DFT results

Compound & Case & Functional & Density of states within about 0.2 eV of the Fermi level [states/eV per atom] \\
\hline
HfC & (001)-oriented slab, ca. 9 Å thick, outermost hafnium exchanged for zirconium & PBE & 0.160 \\